Computed values

ZrSn3S4Se4 (space group P3m1); rev-vdW-DF2; a: 3.750 Å; lattice constant c: 24.11 Å; ρ: 5.042 g/cm3; average nearest-neighbor distance ⟨dNN⟩: 2.650 Å